Simulation summary

Compound, Symmetry, System, Functional, Electron effective mass m* [m_0]
ordered MoSe1.5Te0.5, P3m1, under biaxial strain of -0.8% in the (0001) plane, r2SCAN+rVV10, 0.53